{"compound": "platinum-electrode MIM stack, Pt(111)/a-SiO2/Pt(111)", "system": "the stack's interface 1", "method": "r2SCAN meta-GGA", "remark": "one small model of the interface", "interfacial Pt–O bond density between electrode and oxide [per nm²]": 4.0, "mean Pt-O bond length across the electrode/oxide interface [angstrom]": 2.17, "interfacial Pt–Si bond density between electrode and oxide [per nm²]": 2.0, "mean Pt-Si bond length across the electrode/oxide interface [angstrom]": 2.31}